Calculated properties

We ran r2SCAN + SOC on KBe2B3O7 (C2/c) and found that its valence spin splitting is 0.00 meV, its valence spin splitting coefficient α is 0.00 eV Å, its conduction spin splitting is 0.00 meV and its conduction spin splitting coefficient α is 0.00 eV Å.
We ran DFT-r2SCAN on Pd3Au3InAl2 (P-62m) and found that its quadrupole coupling size (In) is 207 MHz, its highest NQR line (In) is 34.6 MHz, its field gradient Vzz (Al) is 2.48 ×10²¹ V/m², its field gradient's asymmetry (Al) is 0.00, its quadrupole coupling size (Al) is 8.78 MHz and its highest NQR line (Al) is 2.63 MHz.
We ran DFT-r2SCAN on Tl2Ti3O7 (P2_1/m) and found that its mean Bader charge (Tl) is 0.75 e, its mean Bader charge (Ti) is 2.31 e and its mean Bader charge (O) is -1.21 e.
We ran r2SCAN+rVV10 on Ba2LaS3 (C2/m) and found that its states at the Fermi level is 0.32 per eV per atom.
When BaAgSeF (P4/nmm) is calculated with DFT-r2SCAN, the electrons per atom (filled shells, Ag 4d) is 9.9, the band centre from the valence band top (filled shells, Ag 4d) is -3.54 eV, the electrons per atom (filled shells, Ba 5p) is 6.0, the band centre from the valence band top (filled shells, Ba 5p) is -12.46 eV, the electrons per atom (filled shells, Se 4p) is 5.1 and the band centre from the valence band top (filled shells, Se 4p) is -2.16 eV.
When CaMn(HAsO4)2·2H2O (P-1) is calculated with r2SCAN+U+rVV10, the mean spins with what they induce (Mn) is 5 μB.
When Rb2RhCl6 (Fm-3m) is calculated with DFT-HSE06, the sizes of the largest moments within atomic spheres (Rh) is 0.69 μB.
We ran DFT-r2SCAN on YTaRh2 (P4/mmm) and found that its formation energy is -0.6 eV per atom.
We ran r2SCAN+U on CaV5O7 (P2_1/m) and found that its elastic constant (C11) is 311 GPa, its elastic constant (C12) is 110 GPa, its elastic constant (C13) is 145 GPa, its elastic constant (C22) is 292 GPa, its elastic constant (C23) is 132 GPa and its elastic constant (C33) is 253 GPa.
We ran r2SCAN+rVV10 on Tl2AsCl5 (I4mm) and found that its calculated least direct gap with spin-orbit coupling is 3.21 eV.
When Na4MgH6 (Cc) is calculated with DFT-r2SCAN, the electron effective mass is 1.40 electron masses.
We ran DFT-r2SCAN on TaNiP8 (P-31c) and found that its mean Bader basin volume (Ta) is 13.4 Å³, its mean Bader basin volume (Ni) is 10.7 Å³ and its mean Bader basin volume (P) is 16.0 Å³.
When CaLa2PdO6 (P2_1/c) is calculated with DFT-r2SCAN, the elastic constant (C11) is 223 GPa, the elastic constant (C12) is 137 GPa, the elastic constant (C13) is 94.0 GPa, the elastic constant (C22) is 209 GPa, the elastic constant (C23) is 90.9 GPa and the elastic constant (C33) is 245 GPa.
We ran r2SCAN + SOC on La2AuScTe5 (Cmc2_1) and found that its valence spin splitting is 38 meV, its valence spin splitting coefficient α is 0.95 eV Å and its conduction spin splitting is 0.00 meV.
We ran r2SCAN + SOC on K2CuRhCl6 (Fm-3m) and found that its r2SCAN gap with the coupling is 0.57 eV.
When sillenite Bi12AlO20 is calculated with DFT-r2SCAN, the volume is 16 Å³ per atom.
We ran DFT-r2SCAN on Tl2UTe3O12 (R-3m) and found that its mean Bader charge (Tl) is 0.87 e, its mean Bader charge (U) is 2.85 e, its mean Bader charge (Te) is 3.33 e and its mean Bader charge (O) is -1.22 e.
When La6CoRh2Au (R3) is calculated with DFT-r2SCAN, the interband ε2 (0.5 eV) is 65, the interband ε2 (0.75 eV) is 44, the interband ε2 (1 eV) is 38, the interband ε2 (1.25 eV) is 27, the interband ε2 (1.5 eV) is 25 and the interband ε2 (2 eV) is 18.
We ran DFT-r2SCAN on SrAu2GaSn (I-4m2) and found that its width of hyperbolic range is 0.00 eV and its mean interband ε2 from 800 to 2500 nm is 29.
When BaSrZn2F8 (I-4) is calculated with DFT-r2SCAN, the distance to the next valence band is 0.26 eV.
When Rh2ZnAl (Pmma) is calculated with DFT-r2SCAN, the permittivity at 633 nm (ε1) is -0.55 and the permittivity at 633 nm (ε2) is 16.
When Lu2TiO5 (Cmcm) is calculated with DFT-r2SCAN, the calculated least direct gap is 3.42 eV.
We ran DFT-HSE06 on C13H16N2O4 (P-1) and found that its calculated least direct gap is 2.68 eV and its calculated band gap with spin-orbit coupling is 2.68 eV.
We ran DFT-r2SCAN on ScRuZn (I4mm) and found that its permittivity at 633 nm (ε1) is 7.3 and its permittivity at 633 nm (ε2) is 21.
We ran r2SCAN+U on Cs5CaNi4F15 (P6_3/mmc) and found that its energy above hull is 1 meV/atom and its density is 4.80 g/cm³.
When U2Se3S (C2/m) is calculated with r2SCAN+rVV10, the mean Bader basin volume (U) is 20.3 Å³, the mean Bader basin volume (Se) is 33.8 Å³ and the mean Bader basin volume (S) is 24.5 Å³.
When TiVB3 (Cmcm) is calculated with DFT-r2SCAN, the permittivity at 633 nm (ε1) is 2.4 and the permittivity at 633 nm (ε2) is 22.
When RbLaCu2F8 (I422) is calculated with DFT-r2SCAN, the formation energy is -2.9 eV per atom.
When BaNi2Sc8O15 (Cmc2_1) is calculated with r2SCAN+U, the distance to the next valence band of its spin is 0.00 eV.
When Ra2ScO3Cl (P4/nmm) is calculated with DFT-r2SCAN, the mean Bader charge (Ra) is 1.58 e, the mean Bader charge (Sc) is 2.01 e, the mean Bader charge (O) is -1.45 e and the mean Bader charge (Cl) is -0.83 e.
We ran DFT-r2SCAN on AgGa4 (Imma) and found that its mean Bader basin volume (Ag) is 18.6 Å³ and its mean Bader basin volume (Ga) is 17.4 Å³.
When HfPdAl (Pnma) is calculated with DFT-r2SCAN, the reflectance (450 nm) is 48 %, the reflectance (550 nm) is 49 %, the reflectance (633 nm) is 56 % and the reflectance (650 nm) is 57 %.